optB88-vdW predicts that the (110) surface plane of La3IrPt intermetallic [C2/m] (8.2 Å slab) has a work function of 2.26 eV. GGA-PBEsol gives the (100) surface plane of La4Ag3Sn intermetallic [I4/mmm] (13.5 Å slab) a work function of 3.20 eV. OFR2 gives the (001) surface of In3Te [Pnma] (9.7 Å film) a work function of 3.86 eV. GGA-PBEsol predicts that a (001) film of Sr2PdIn2 (about 11 Å thick (on the ordered crystal's own axes), with Al for the outermost In) has a work function of 2.94 eV. r²SCAN gives the (110) surface plane of Ca3Mg2Ag intermetallic [P4/mmm] (5.2 Å slab) a work function of 2.78 eV. r²SCAN predicts that the (010) surface plane of NiCu4Al2 intermetallic [Cm] (7.1 Å slab) has a work function of 4.60 eV. HSE12 predicts that the (10-10) surface of BaNi2Si [P63/mmc] (13.9 Å film) has a work function of 2.78 eV. GGA-PBEsol predicts that a (001)-oriented slab of Hf2Pd2Au intermetallic (film thickness ~10 Å, plane indexed on the ordered lattice, Ni replacing the outermost Au atoms) has a work function of 4.21 eV.